First-principles data

Calculations on the reaction MoCl4(g) + 2 SiH3Cl(g) → MoSi2(s) + 6 HCl(g) with ωB97M-V with measured sublimation enthalpies and rev-vdW-DF2's formation energy of the solid (remark: this method missed its lab check) yield a reaction enthalpy at 298 K of -0.78 eV. With r2SCAN + Landauer transport, we obtain for Ni at the Σ5 (310)[001] symmetric tilt grain boundary of Al (fcc) (interstitial solute, 0.99×10¹⁴ atoms/cm²) (remark: this method missed its lab check on pure metals' clean boundaries; may not be converged) a specific resistance added to the clean boundary's of 0.023 fΩ m², a specific resistance of 0.369 fΩ m², a mean electron reflection probability of 34.6 % and a Landauer conductance per area of 0.9390 ×10¹⁵ S/m². With HSE06, we obtain for the Si-H pair ($\mathrm{Si_{B}}$–$\mathrm{H_{i}}$) in hexagonal boron nitride (at the measured lattice, charge +1, spin 1/2, about Cs symmetry, nucleus: B with 3 N at 1.42 to 1.47 Å, 2.65 Å from the atom with the most spin, mean of 2 alike) (remark: this charge is never the stable one) a quadrupole coupling eQVzz/h of ¹¹B of 3.70 MHz, a field-gradient asymmetry η of 0.14, a net spin on the atom (in its Voronoi cell) of 0.007 electrons and a net p spin on the atom (in its PAW sphere) of 0.003 electrons. With RPBE on rescaled r2SCAN geometries, we obtain for an isolated [110] nanowire with a diameter of 1.54 nm, made of columbium (space group Im$\bar{3}$m, No. 229) (periodic cell containing 48 atoms) (remark: this method missed its lab check on elements' work functions) a work function of 3.62 eV. Calculations on an Ag interstitial ($\mathrm{Ag_{i}}$) in alpha-dibismuth triselenide with r2SCAN+rVV10 with HSE06 band edges (remark: a lower state may be missing; this method missed its lab check) yield a highest stable charge of 1 e and a lowest stable charge of 0.00 e. With r2SCAN, we obtain for an In atom (bonded to 5 O; 3.73 Å from the defect) at an O vacancy holding one H (charge -1; as H on metal; the missing O was bonded to 2 In and 1 Ga; nearest metals Ga at 1.5 Å, In at 1.8 Å, In at 2.3 Å, Ga at 3.0 Å and Ga at 3.3 Å) in amorphous indium-gallium oxide (1:1 In:Ga) (remark: not checked against measurements; a learned potential made the glass; it may ionize in a larger cell; metals trap two of the electrons, and in HSE06 such forms are almost never as stable as charge +1; without the cell's charged background, about 0.2 eV higher per unit of positive charge; with the core hole its sign may differ) an initial-state In 1s binding-energy shift (relative to its element's mean in the defect-free film) of 0.14 eV and an initial-state In 1s binding-energy shift (relative to the same atom without the defect) of 0.05 eV. With harmonic transition-state theory on rev-vdW-DF2, we obtain for the reaction Sc(Me-amd)Cp2* → Sc(cyclo[CCHCHCHCH])(Me-amd)(Cp)* + H* on Al/Sc-terminated Al3Sc(111) precovered with 10.3 Sc per nm² (2.03 nm² cell, Me-amd: N,N'-dimethylacetamidinate) (remark: this method missed its lab check on clean surfaces' barriers; the program warned about an electronic state; an adsorbate's ring lies on the surface, and has nearly left its metal; an adsorbed state may be short-lived; it may split as it lands; the barrier may be far too high, as the path may not begin at the reactant's lowest pose; the surface itself rearranges; the barrier may be far too high, as the top wasn't joined to the reactant; no saddle, as the path falls straight to the products; may be too fast, as any rise to the separated fragments isn't counted) a log10 of the forward rate constant in s⁻¹ (200 °C) of 9.9, a log10 of the forward rate constant in s⁻¹ (300 °C) of 10.2 and a log10 of the forward rate constant in s⁻¹ (400 °C) of 10.5. Calculations on the vacancy-O pair ($\mathrm{Vac_{Si}}$–$\mathrm{O_{i}}$) in 4H-carborundum (h configuration on the Si sublattice, M(q = 0) = 0 μ_B, M(q = -1) = 1 μ_B) with HISS (remark: the same atoms are lower as another defect; the spin is unsure; may be a broken-symmetry spin state; from an extrapolated curve; such barriers missed their lab check, and real ones can be far lower) yield a classical capture barrier from the configuration-coordinate curves (hole capture at charge -1) of 2.36 eV. Calculations on the La-vacancy pair (LaZr–VO) in zirconium(IV) silicate (space group I4$_1$/amd, No. 141) (charge -2, spin 1/2, about Cs symmetry, nucleus: O with 1 Si at 1.60 Å, 1 Zr at 2.15 Å and 1 La at 2.39 Å, 2.15 Å from the atom with the most spin) with r2SCAN on HSE06 geometries (remark: in a test radical the isotropic part was over 25% off the all-electron value) yield an isotropic ¹⁷O hyperfine coupling a of 2.37 MHz and an axial ¹⁷O hyperfine coupling b (A∥ = a + 2b) of -1.50 MHz. With r2SCAN, we obtain for the P-for-Ru substitution at the coincidence-type interphase boundary between (110)-oriented RuAl and (0001)-oriented Ti (one solute atom per 1.26 nm², with Ti strained -2.2% and -4.2% to fit a 10:18 surface-cell match at 5.3° rotation) (remark: this method missed its lab check; an idealized interface, with no sites tried inside the Ti; the conductor would break within itself first) a Rice-Wang change in the work of separation per solute atom (negative if embrittling) (solute on the Ti fracture surface) of -2.18 eV and a change in the work of separation per area (solute on the Ti fracture surface) of -0.28 J/m². Calculations on an O atom (neighbours Ga at 1.84 Å (which has 4 O), Ga at 1.85 Å (4 O), Ga at 2.13 Å (5 O)) in amorphous Ga$_2$O$_3$ (quenched, defect-free, sample ID 7) with LAK ΔSCF on r2SCAN geometries (remark: not checked against measurements; a learned potential made the glass) yield a core-level O 1s binding-energy shift (relative to its element's mean in the defect-free film) of -0.08 eV. With PBEsol ΔSCF on r2SCAN+rVV10 geometries, we obtain for a surface Hf atom (bonded to 4 O and 2 F, and to C of the adsorbate; 1.1 Å below the adsorbate-free surface's top heavy atom) beside intact adsorbed SiMe3(NHSiMe3) on fluorinated monoclinic HfO$_2$(001) surface with 7.6 bridging F atoms per nm² (0.95 nm⁻² coverage) (remark: its lab check passed, but had no case like this; one of several forms of this termination; the surface is metastable, as it has a lower form; its calibration, in a metal, may not carry over; less sure, as electrons probably drifted into a level that the hole pulls down; less sure for a transition metal in a compound) a core-level Hf 4f7/2 binding energy (from the vacuum level of the adsorbate-free surface, calibrated to one measured line) of 22.25 eV.